First-principles data

Crystal, Space group, Method, Formation enthalpy [eV per atom]
GeSn4S5, R-3m, MACE-MPA-0 (machine-learned potential), -0.35
Y₃HfZr₂P₆, C2/m, r²SCAN, -1.69